DFT results

formula, space group, functional, cohesive energy by AFQMC per volume [eV/Å³]
ZnKP, #194, derived from r²SCAN and from AFQMC on cohesion (with the RPA's size correction), 0.1016